## monoclinic hafnium iridium germanide Hf₂IrGe (space group P2₁/m, #11)
r2SCAN results
DOS at the Fermi level (SOC included): 0.63 per eV per atom

## triclinic C₁₅H₉Br₃N₂O₂ (space group P1, #1)
r2SCAN+rVV10 shifted to the HSE06 gap results
photon energy at which the direct absorption coefficient reaches 1 μm⁻¹: 4.10 eV
calculated absorption onset relative to the band gap: 0.09 eV
photon energy at which the direct absorption coefficient reaches 10 μm⁻¹: 4.34 eV
absorption coefficient at 589 nm from direct transitions: 0.00 per μm
ideal solar conversion efficiency of a 0.5 micron thick PV cell without phonon-assisted absorption: 0.0 %

## triclinic Cr₂Mn₃O₂₄P₆Sb (space group P1, #1)
r2SCAN+U results
convex hull distance ΔE_hull: 113 meV per atom
calculated density: 3.65 g/cm3
spin-orbit-corrected formation energy per atom: -2.249 eV atom⁻¹

## cubic silver iridium telluride AgIr₄Te₈ (space group F4̄3m, #216)
r2SCAN+rVV10 results
shear modulus G: 14.7 GPa
E: 40.7 GPa
Poisson's ratio (μ): 0.38
calculated density: 9.13 g/cm3
K: 58.7 GPa
universal elastic anisotropy (AU): 0.06

## tetragonal iron nickel silicide FeNi₁₄Si (space group P4/mmm, #123)
r2SCAN results
net magnetization: 0.80 T
spin polarization of the density of states at the Fermi level: -69 %

## tetragonal cesium gold fluoride Cs₂AuF₄ (space group P4/mmm, #123)
HSE06 results
calculated E_gap: 2.90 eV

## hexagonal magnesium zinc aluminum germanide Mg₃ZnAl₃Ge₂ (space group P6̄2m, #189)
r2SCAN results
3d-projected local density of states at the Fermi level per eV per zinc atom: 0.016
3p-projected local density of states at the Fermi level per eV per aluminum atom: 0.20
4s-projected local density of states at the Fermi level per eV per germanium atom: 0.033
4p-projected local density of states at the Fermi level per eV per germanium atom: 0.22

## AcZn2AlSi (space group Imm2)
r2SCAN results
DOS at the Fermi level (SOC included): 0.24 per eV per atom

## tetragonal AsFeMn (space group P4/nmm, #129)
r2SCAN results
worst-axis resistivity scaling figure of merit ρ0 × λ: 45.6 ×10⁻¹⁶ Ω m²
current spin polarization: 42 %

## C18H20MnN4O6S2 (space group P-1)
r2SCAN+SOC results
magnetocrystalline anisotropy K: 0.0072 MJ/m³
E_MAE: 0.023 meV per magnetic atom
spin contribution to the magnetization: 0.12 T

## orthorhombic magnesium iron oxide MgFe₂O₅ (space group Cmcm, #63)
r2SCAN+U shifted to the HSE06 gap results
refractive index extrapolated to infinite wavelength: 2.76
ion-clamped dielectric constant: 7.60
real part of the complex refractive index at 589 nm: 2.40
Δn(λ → ∞): 0.588
birefringence at 589 nm: 0.361
photon energy at which the direct absorption coefficient reaches 1 μm⁻¹: 1.44 eV

## orthorhombic GeSc₄Te₃ (space group Cmmm, #65)
r2SCAN results
shear modulus G: 42.7 GPa
E: 106 GPa
Poisson's ratio (μ): 0.24
calculated density: 5.39 g/cm3
K: 68.9 GPa
universal elastic anisotropy (AU): 0.56

## orthorhombic Zr-Ir-Pt compound Zr₂IrPt (space group Amm2, #38)
r2SCAN results
4d-projected local density of states at the Fermi level per eV per zirconium atom: 0.92
5d-projected local density of states at the Fermi level per eV per iridium atom: 0.33
5d-projected local density of states at the Fermi level per eV per platinum atom: 0.16

## triclinic ClF₆HK₂ (space group P1̄, #2)
r2SCAN results
absolute value of eQV_zz/h at the hydrogen nucleus: 0.052 MHz
highest-frequency H NQR line: 0.041 MHz
electric field gradient (EFG) Vzz at chlorine nuclei: -73.8 ×10²¹ V/m²
chlorine electric field gradient (EFG) asymmetry parameter: 0.01
absolute value of eQV_zz/h at the chlorine nucleus: 146 MHz
highest-frequency Cl NQR line: 72.9 MHz

## Ba2PdSi3 (space group Fmmm)
r2SCAN results
mean Bader atomic volume of barium: 27.3 Å³
mean Bader atomic volume of palladium: 26.2 Å³
mean Bader atomic volume of silicon: 24.5 Å³

## tetragonal Y-Ni-Cu compound Y₃Ni₂Cu (space group P4/mmm, #123)
r2SCAN results
Y 4d orbital occupancy per atom: 2.3
centroid of the occupied Y 4d PDOS (EF = 0): -2.11 eV
Ni 3d orbital occupancy per atom: 8.9
centroid of the occupied Ni 3d PDOS (EF = 0): -1.84 eV
Cu 3d orbital occupancy per atom: 9.7
centroid of the occupied Cu 3d PDOS (EF = 0): -3.15 eV

## cubic HfK₂O₆Te (space group Fm3̄m, #225)
r2SCAN results
Te 5p orbital occupancy per atom: 1.2
VBM-referenced center of mass of the occupied Te 5p partial DOS: -5.60 eV
O 2p orbital occupancy per atom: 5.1
VBM-referenced center of mass of the occupied O 2p partial DOS: -2.23 eV

## monoclinic SnCl₄·5H₂O (space group C2/c, #15)
r2SCAN+rVV10 results
VB1–VB2 splitting: 0.00 eV

## tetragonal Er-Ru-In compound Er₂RuIn (space group P4/mmm, #123)
r2SCAN results
bulk modulus B0: 87 GPa

## tetragonal lutetium cobalt boride Lu₄CoB₁₃ (space group P4/mnc, #128)
r2SCAN results
interband contribution to ε2 at 3 eV: 9.8
interband contribution to ε2 at 5 eV: 8.8

## tetragonal niobium cobalt boride NbCo₂B₂ (space group I4/mmm, #139)
r2SCAN results
shear modulus G: 193 GPa
E: 477 GPa
Poisson's ratio (μ): 0.24
calculated density: 8.09 g/cm3
K: 300 GPa
universal elastic anisotropy (AU): 0.20

## tetragonal Mg-Zr-Ga compound MgZr₂Ga (space group P4/mmm, #123)
r2SCAN results
mean Bader atomic volume of magnesium: 6.6 Å³
mean Bader atomic volume of zirconium: 22.1 Å³
mean Bader atomic volume of gallium: 28.7 Å³

## monoclinic BGaH₅NO₉P₂ (space group P2₁/c, #14)
r2SCAN results
bulk-to-shear modulus ratio: 1.59
longitudinal speed of sound: 5.90 km s⁻¹
transverse acoustic velocity: 3.45 km s⁻¹
Debye-averaged speed of sound: 3.83 km s⁻¹
ΘD: 537 K
amorphous limit of the lattice thermal conductivity: 1.6 W/(m·K)

## B1 holmium monoantimonide
r2SCAN+rVV10 results
mean net atomic charge of Ho from Bader analysis: 1.65 e
mean net atomic charge of Sb from Bader analysis: -1.65 e

## monoclinic iron zinc antimonide FeZnSb₆ (space group C2/m, #12)
r2SCAN+rVV10 results
minimum iron–antimony bond distance d_min: 2.53 Å
minimum zinc–antimony bond distance d_min: 2.70 Å

## Mo2AlC (space group R3m)
r2SCAN results
worst-axis resistivity scaling figure of merit ρ0 × λ: 19.7 ×10⁻¹⁶ Ω m²

## monoclinic La-Co-Ag compound La₈Co₄Ag (space group C2/m, #12)
r2SCAN results
5d-projected local density of states at the Fermi level per eV per lanthanum atom: 0.86
4f-projected local density of states at the Fermi level per eV per lanthanum atom: 0.059
3d-projected local density of states at the Fermi level per eV per cobalt atom: 0.30
4d-projected local density of states at the Fermi level per eV per silver atom: 0.059

## orthorhombic GeKNO (space group Pca2₁, #29)
r2SCAN results
pressure coefficient of the band gap dE_g/dP: 77.5 meV/GPa
calculated dE_g/d ln V: -6.31 eV
calculated rate of change of the minimum vertical gap with the natural logarithm of volume: -6.28 eV
K: 81.5 GPa

## SrMgGa2Al2 (space group P-3m1)
r2SCAN results
density of states at the Fermi level: 0.45 per eV per atom

## YZrRuIr (space group P4mm)
r2SCAN results
intensity reflection coefficient at 450 nm: 41 %
intensity reflection coefficient at 550 nm: 45 %
intensity reflection coefficient at 633 nm: 54 %
intensity reflection coefficient at 650 nm: 55 %

## tetragonal Cs₃F₅ORu (space group I4mm, #107)
r2SCAN results
minimum ruthenium–oxygen bond distance d_min: 1.77 Å
minimum ruthenium–fluorine bond distance d_min: 2.00 Å
minimum cesium–fluorine bond distance d_min: 2.78 Å

## orthorhombic Mg-Cu-Au compound Mg₂CuAu₃ (space group Cmmm, #65)
r2SCAN results
average interband ε₂ between 800 and 2500 nm: 27